DFT results

3C-silicon carbide, platinum interstitial (Pt$_{i}$), 1×10²⁰ cm⁻³ of defects in the +2 charge state, neglecting phonon-carrier scattering by HSE06 (partly with r2SCAN force constants) + T-matrix and Boltzmann transport (remark: the same calculation in r2SCAN missed its lab check on dopants that give free carriers; the defect's scattering is probably a little low; may not be converged in the phonon mesh; from a small supercell, whose images affect the defect strongly) -> lattice thermal conductivity at 300 K (free paths limited by boundaries to 20 nm) 27.2 W/(m K), lattice thermal conductivity at 300 K (free paths limited by boundaries to 100 nm) 53.1 W/(m K), lattice thermal conductivity at 300 K (free paths limited by boundaries to 1000 nm) 75.4 W/(m K)